compound	symmetry	case	theory	theoretical VBM–CBM gap [eV]	observed
NaCl-type americium phosphide	-	(001) face, 8.4 Å thick layer	MS-B86bl	0.00	-
monoclinic HPbOI	C2/m, monoclinic	sheet, 2L	rVV10	2.05	-
InScTl2Se4	P2/m	-	HSE12	0.16	-
Ti2Pt	-	(100) film, about 8 Å thick, with Cu for the outermost Pt	HISS	0.00	-
hexagonal AgBa2LiP2	P-6m2, hexagonal	(11-20) face, 8.9 Å thick layer	N12	0.79	-
Nb8Mo	-	(110) film, about 14 Å thick	HSE	0.00	-
tetragonal In3CuSr	I4mm, tetragonal	-	HSE	0.00	-
monoclinic GaAlCu2Se2Te2	C2, monoclinic	-	HSE	1.55	-
monoclinic Ti8Si2C3N	Cm, monoclinic	-	HSE	0.00	-
trigonal SnMn2F6	P-31m, trigonal	-	HISS	4.67	-
Mo3V	-	(010) film, slab thickness ca. 9 Å, Miller indices {110} in the underlying cubic lattice, Ti substitution at the outermost V positions	GGA-PBEsol	0.00	-
Rh3Sn4	-	(100) film, about 12 Å thick, with Cu for the outermost Rh	rVV10	0.00	-
triclinic SbBO3	P-1, triclinic	sheet, thickness 1 layer	HSE03	4.35	-
tetragonal SnNi2Hf2	P4_2/mnm, tetragonal	(100) face, 14.0 Å thick layer	HSE	0.00	-
tetragonal Zn2CdSTe2	I-4m2, tetragonal	(100) face, 4.2 Å thick layer	HSE	2.44	-
ScAl5N6	P31m	-	LDA	3.74	-
orthorhombic ordered Cd0.5Zn0.5S	Pna2_1, orthorhombic	(100) face, 10.2 Å thick layer	HISS	3.29	-
trigonal CdBeSSe	P3m1, trigonal	(11-20) face, 13.3 Å thick layer	HISS	2.86	-
tetragonal Al4GaAs4Sb	I-4m2, tetragonal	(100) face, 4.1 Å thick layer	r²SCAN	1.68	-
Nb2ZrC2	-	(100) film, slab thickness of about 10 Å, surface indexed in the ordered cell	HISS	0.00	-
rhombohedral Ga4Co3	R-3m, rhombohedral	-	HSE	0.00	-
monoclinic Zn2CaRb2Se3S	Cm, monoclinic	-	r2SCAN+D4	2.33	-
rhombohedral platinum diselenide (PtSe2)	R-3m, rhombohedral	sheet, thickness 1 layer	HSEsol	1.92	PtSe2 (1T, P-3m1): band gap = 1.79 eV (monolayer, scanning tunneling spectroscopy)
tetragonal Zn3Ni4Ge	I4/mmm, tetragonal	(100) face, 3.8 Å thick layer	HSE	0.00	-